Computed values

C8H22I4N2Pb (P21/c) by r²SCAN+rVV10 => Vzz at the N nucleus 1.32 ×10²¹ V/m², N-site field-gradient asymmetry parameter 0.25, magnitude of the N quadrupole coupling constant 0.654 MHz, highest-frequency N NQR line 0.531 MHz, Vzz at the Pb nucleus -9.02 ×10²¹ V/m², Pb-site field-gradient asymmetry parameter 0.65